Formula; System; Functional; Remark; Result
amorphous Si3N4 with surface densities of 4.3 NH2 and 4.3 NH per nm²; bis(cyclopentadienyl)ruthenium adsorbed, cell footprint 1.16 nm²; transition-state theory on HSE06-D3(BJ)//r2SCAN+rVV10; "not checked against measurements; one patch of a glass that a learned potential made; the slab has a lower form"; "k_B T² d ln k_des/dT for molecular desorption at 250 °C 0.78 eV; lg(k_des/s⁻¹), molecular desorption, T = 150 °C 7.3; lg(k_des/s⁻¹), molecular desorption, T = 250 °C 9.1; lg(k_des/s⁻¹), molecular desorption, T = 350 °C 10.2; lg(k_des/s⁻¹), molecular desorption, T = 450 °C 11.1"
fluorinated α-Al2O3(0001) with 10.2 F/nm²; reaction Al* + F* + Ga(NMe2)3(g) → Al(NMe2)* + GaF(NMe2)2(g) at a top Al atom (originally bonded to 3 F and 3 O), 1.37 nm² supercell with the surface rebuilt; r2SCAN+rVV10; "not checked against measurements; the starting site has a lower form; the surface has many rebuilt forms, and lower ones may exist"; reaction energy of ligand uptake -0.67 eV